Simulation summary

* Mg2PCl [P-6m2, hexagonal]: DFT (PBEsol) electron effective mass m* 0.28 mₑ